DFT results

- CH2NC(CH3)NCH* → CHNC(CH3)NCH* + H* on Al/Ru-terminated RuAl(110): optB88-vdW//rev-vdW-DF2 (remark: the same calculation in rev-vdW-DF2 missed its lab check) transition-state energy relative to the adsorbed reactant 0.33 eV
- rutile titanium dioxide [P42/mnm], Co-for-Ti substitution (Co(Ti)), charge -1, spin 2, about D2h symmetry, nucleus: Ti with 6 O at 1.90 to 1.99 Å, 2.93 Å from the atom with the most spin, mean of 2 alike: HSE06 hybrid DFT (remark: the ground state is unsure) Voronoi atomic spin population ρ -0.003 electrons, s-projected spin magnetization within the atom's PAW sphere -0.001 electrons, d-projected spin magnetization within the atom's PAW sphere -0.004 electrons
- the reaction SiH2OC(CH3)(CHC(CH3)(O))* → SiHOC(CH3)(CHC(CH3)(O))* + H* on Rh(100): harmonic transition-state theory on optB88-vdW//rev-vdW-DF2 (remark: the same calculation in rev-vdW-DF2 missed its lab check on barriers) 200 °C forward rate constant, log10(k/s⁻¹) 10.1, 300 °C forward rate constant, log10(k/s⁻¹) 10.7, 400 °C forward rate constant, log10(k/s⁻¹) 11.1, lg(k_rev/s⁻¹) at 300 °C, site-normalised, unit coverages 2.6
- HfO2 (hafnia) [Pca21], Mg–C complex (Mg(Hf)–C(O)), charge +1, at a 3-fold site of O, C1 symmetry, local vibrational mode: the highest of 2: r2SCAN meta-GGA kinetic energy distribution (KED) fraction for the C atom in the defect 0.69, fractional contribution to the kinetic energy of the mode from one oxygen atom located 1.40 Å from the defect carbon 0.22, fractional contribution to the kinetic energy of the mode from one oxygen atom located 1.42 Å from the defect carbon 0.07
- non-crystalline In–Ga–Zn oxide with [In]:[Ga]:[Zn] = 1:1:2, Ga atom (neighbours O at 1.83, 1.86 and 1.88 Å; H at 1.61 Å; nearest metal Ga at 3.05 Å; 1.61 Å from the defect) at an O vacancy holding two H (charge 0; as two H on metals; the missing O was bonded to 1 Ga and 2 Zn; nearest metals Ga at 1.9 Å, Zn at 1.9 Å, Zn at 2.1 Å, Zn at 3.1 Å and Ga at 3.3 Å): LAK ΔSCF on r²SCAN geometries (remark: not checked against measurements; a learned potential made the glass) Ga 2p BE shift vs. mean Ga BE of the defect-free film 0.13 eV
- clean Co(0001), C atom (in C11H10Co2O5; bonded to O and Co, and to Co of the surface) of the adsorbed product of the step CCTBA → CO* + C11H10Co2O5* (CCTBA dissociates at its Co-C bond), surface coverage 1.19 nm⁻²: PBEsol ΔSCF on r²SCAN+rVV10 geometries (remark: not checked against measurements; the product may have lower forms) core-level C 1s binding-energy shift (relative to C bonded to O and Co in gaseous CCTBA, a mean over 6 such atoms, after adding the adsorbate-free surface's work function) -2.42 eV
- α-Al2O3 [R-3c], N on O's site next to Zn on Al's site, charge 0, spin 1, about C1 symmetry, nucleus: Al with 5 O at 1.84 to 1.97 Å and 1 N at 1.90 Å, 1.9 Å from the atom with the most spin: r²SCAN on HSE06 geometries quadrupole coupling constant CQ(²⁷Al) -4.85 MHz, Voronoi atomic spin population ρ -0.007 electrons
- NiAl [Pm-3m], randomly placed Sb atoms on Al sites, 11.8 per 100 lattice sites, or 24% of the Al sites: r²SCAN on PBEsol geometries (remark: a cell changed shape, which a film might not allow) density of states at the Fermi level 0.34 states/(eV atom)